Computed values

When BaNb₂O₆ [Pmma] (+1.6% equibiaxial strain in (010)) is calculated with EV93 (remark: doubtful: the result may have an error that comes from the set-up or the analysis), the electron effective mass is 0.66 m_e.
We ran HSE06 on K₅HBr₄ [R3̄m] and found that its calculated band gap is 4.2 eV.
We ran SCAN on Sc₃CoIn [P6₃/mmc] and found that its calculated band gap is 0.0 eV.
When C₂₀H₁₈ [C2] (+1.2% equibiaxial strain in (001)) is calculated with r2SCAN+D3(BJ), the calculated smallest direct gap is 3.349 eV.